Computed values

Task: estimate the RPA@r2SCAN result for monoclinic V-Co-Ir compound V3Co2Ir (space group C2/m).
Answer: ΔE_mix vs. P4/mmm VIr and P4/mmm VCo -14.79 meV per atom